DFT results

| formula | case | method | remark | result |
|---|---|---|---|---|
| freestanding (010)-oriented monoclinic Hf$_{0.5}$Zr$_{0.5}$O$_{2}$ (P21/c) thin film with a thickness of 12 cation layers | alternating Hf/Zr atomic layers, clean surfaces | one-shot HSE06 on r2SCAN+rVV10 orbitals and geometries | not checked against measurements | surface formation energy (mean of both faces) 1.4 J m⁻²; ΔE$_{tot}$ w.r.t. the bulk P21/c phase 190.7 meV per cation |
| freestanding ($\bar{1}$01)-oriented monoclinic ZrO$_{2}$ (P21/c) thin film with a thickness of 8 cation layers | with 1 adsorbed HF per face in a 35 Å² surface unit cell | PBEsol on r2SCAN+rVV10 geometries | not checked against measurements | surface formation energy (mean of both faces, relative to the crystal and free HF at 0 K) 0.3 J m⁻²; relative energy (references: bulk monoclinic P21/c and free HF, 0 K) 95.7 meV per cation; binding energy per adsorbed HF relative to the pristine film (negative for favorable binding) -2.197 eV |